First-principles data

Q: What does LDA give for AgCu2SbTe4 in I-42m?
A: The density of states N(E) averaged over approximately E_F ± 0.2 eV is 0.294 states/eV per atom.

Q: What does r²SCAN-L give for orthorhombic WTi2VC4 in Pmm2 (at the lattice parameters of WMo2VC4)?
A: The density of states N(E) averaged over approximately E_F ± 0.2 eV is 0.880 states/eV per atom.

Q: What does r2SCAN give for tetragonal TbCuP2 in I-4m2?
A: The density of states N(E) averaged over approximately E_F ± 0.2 eV is 0.806 states/eV per atom, the mean carrier speed at the Fermi energy is 1.748 10⁵ m/s, the spin polarization near E_F is -71.06 % and the maximum local spin moment is 5.795 μB.

Q: What does r2SCAN give for tetragonal ordered ZnS0.75Se0.25 in I4/mmm?
A: The density of states N(E) averaged over approximately E_F ± 0.2 eV is 0.164 states/eV per atom.

Task: estimate the WC result for tetragonal CuO in P42/mmc (uniaxial strain ∥ [100]: -2.4%, transverse dimensions constant).
Answer: density of states N(E) averaged over approximately E_F ± 0.2 eV 0.545 states/eV per atom, mean carrier speed at the Fermi energy 3.014 10⁵ m/s, strain-induced change in total energy 4.711 meV atom⁻¹ and uniaxial stress (tension positive) -5.802 GPa

Task: estimate the vdW-DF2 result for monoclinic Cs2KPdCl5F in Cm (remark: doubtful: the average over energy may be far from the value at the Fermi level itself, and can even change the other way).
Answer: density of states N(E) averaged over approximately E_F ± 0.2 eV 0.522 states/eV per atom

In experiments on Mn3Ge (P63/mmc), the ordered moment is 2.4 μB (D0_19, for Mn, 77 K, composition Mn3.4Ge).
Task: estimate the HSE06 result for hexagonal Mn3Ge.
Answer: density of states N(E) averaged over approximately E_F ± 0.2 eV 0.518 states/eV per atom, spin polarization near E_F -53.07 % and maximum local spin moment 4.281 μB

Task: estimate the PBEsol+SOC result for tetragonal Ti4MoCu3 in P4/mmm.
Answer: density of states N(E) averaged over approximately E_F ± 0.2 eV 1.017 states/eV per atom, maximum local spin moment 0.545 μB and largest magnitude of the atomic orbital moment μ_L 0.005 μB

Task: estimate the r²SCAN+rVV10 result for TaV2Ga in P4/mmm.
Answer: density of states N(E) averaged over approximately E_F ± 0.2 eV 0.723 states/eV per atom and mean carrier speed at the Fermi energy 2.669 10⁵ m/s

Task: estimate the LDA result for tetragonal ordered In0.5Ga0.5Sn in P4/mmm (remark: doubtful: it relaxed to a cell whose proportions differ from the given one's by over 8%).
Answer: density of states N(E) averaged over approximately E_F ± 0.2 eV 0.449 states/eV per atom and mean carrier speed at the Fermi energy 11.96 10⁵ m/s

Q: What does r²SCAN+rVV10 give for cubic TaAlCu4 in F-43m?
A: The density of states N(E) averaged over approximately E_F ± 0.2 eV is 0.844 states/eV per atom.

Q: What does r2SCAN give for tetragonal CaZnSi3 in I4mm?
A: The density of states N(E) averaged over approximately E_F ± 0.2 eV is 0.264 states/eV per atom, the direction-averaged ω_p is 6.926 eV, the ω_p (basal plane) is 8.287 eV, the product of resistivity and electron mean free path, averaged over directions is 11.96 10⁻¹⁶ Ω m² and the in-plane ρλ product is 8.590 10⁻¹⁶ Ω m².

Task: estimate the r²SCAN+SOC result for orthorhombic Mo2RhCo in Pmmm (uniaxial strain ∥ [001]: +3.6%, transverse dimensions constant).
Answer: density of states N(E) averaged over approximately E_F ± 0.2 eV 0.608 states/eV per atom and mean carrier speed at the Fermi energy 4.668 10⁵ m/s

Q: What does WC give for MoSi2-type Au2Al (biaxial ε_∥ = +0.5%, (001) plane)?
A: The density of states N(E) averaged over approximately E_F ± 0.2 eV is 0.243 states/eV per atom and the mean carrier speed at the Fermi energy is 11.48 10⁵ m/s.

Q: What does r2SCAN give for rhombohedral Lu2AsBi in R-3m (biaxial ε_∥ = -1.2%, (0001) plane)?
A: The density of states N(E) averaged over approximately E_F ± 0.2 eV is 0.149 states/eV per atom, the strain-induced change in total energy is 3.103 meV atom⁻¹ and the direction-averaged in-plane stress σ_ip (positive for tension) is -1.593 GPa.

Task: estimate the AM05 result for orthorhombic V3B4 in Immm (under uniaxial strain of +1% in the [100] direction).
Answer: density of states N(E) averaged over approximately E_F ± 0.2 eV 0.412 states/eV per atom

Q: What does HISS+SOC give for hexagonal HfTaCSb in P63mc (at the lattice parameters of HfZrCSb)?
A: The density of states N(E) averaged over approximately E_F ± 0.2 eV is 0.281 states/eV per atom.

Task: estimate the SOGGA result for orthorhombic Nb2TaC3 in Immm.
Answer: density of states N(E) averaged over approximately E_F ± 0.2 eV 0.326 states/eV per atom

Q: What does r2SCAN give for monoclinic ZrZnGa in C2/m (at the lattice parameters of ZrAuGa)?
A: The density of states N(E) averaged over approximately E_F ± 0.2 eV is 0.338 states/eV per atom, the direction-averaged ω_p is 3.341 eV and the product of resistivity and electron mean free path, averaged over directions is 22.56 10⁻¹⁶ Ω m².

Task: estimate the HSE06 result for TaTiSiC3 in P3m1.
Answer: density of states N(E) averaged over approximately E_F ± 0.2 eV 0.439 states/eV per atom

Task: estimate the LDA result for monoclinic TaPt5 in C2/m.
Answer: density of states N(E) averaged over approximately E_F ± 0.2 eV 0.677 states/eV per atom

Q: What does r²SCAN+rVV10 give for orthorhombic YAuNi in Imma (at the lattice parameters of YPtNi)?
A: The density of states N(E) averaged over approximately E_F ± 0.2 eV is 0.575 states/eV per atom.

Q: What does WC give for rhombohedral SrMg2Cu in R3m?
A: The density of states N(E) averaged over approximately E_F ± 0.2 eV is 0.655 states/eV per atom and the mean carrier speed at the Fermi energy is 5.656 10⁵ m/s.

Q: What does GAM give for orthorhombic TaGeSi in Fdd2 (at the lattice parameters of MoGeSi)?
A: The density of states N(E) averaged over approximately E_F ± 0.2 eV is 0.302 states/eV per atom.